crystal  space group  functional  remark  result
SnCd2S2Se  I4mm  r2SCAN meta-GGA  -  V/N 22.6 Å3/atom
Hf$_4$Ru$_5$Zn  P4/mmm  vdW-DF3-opt2  doubtful: it includes the strain energy of another functional's geometry  ΔE$_f$ -0.65 eV/atom